DFT results

Calculations on gaseous SiCl(OEt) (name: chloro(ethoxo)silicon) with ωB97M-V//ωB97X-D3(BJ) yield a proportion of Si 3s character in the vertically ionised molecular orbital of 39 %, a proportion of Si 3p character in the vertically ionised molecular orbital of 26 %, a proportion of Cl 3p character in the vertically ionised molecular orbital of 24 % and a √⟨r²⟩ of the orbital emptied upon vertical ionization of 1.8 angstrom.
Calculations on gaseous Si(OtBu)2 (name: bis(tert-butoxo)silicon) with ωB97M-V//ωB97X-D3(BJ) yield a proportion of Si 3s character in the vertically ionised molecular orbital of 36 %, a proportion of Si 3p character in the vertically ionised molecular orbital of 25 %, a proportion of O 2p character in the vertically ionised molecular orbital of 24 %, a proportion of C 2p character in the vertically ionised molecular orbital of 8 % and a √⟨r²⟩ of the orbital emptied upon vertical ionization of 1.8 angstrom.